Calculated properties

Formula	Symmetry	Case	Functional	Calculated bandgap [eV]	expt.
RuPdP	F-43m	-	r2SCAN meta-GGA	0.00	-
Zn2SiO4	I-42m	-	GAM	3.07	Zn2SiO4 (willemite, R-3): band gap = 5.4 eV
Fe2YMg2	I4/mmm	-	optB88-vdW	0.00	-
MnFeCoSn	Pmmm	on the lattice of MnCoRuSn	r2SCAN meta-GGA	0.00	-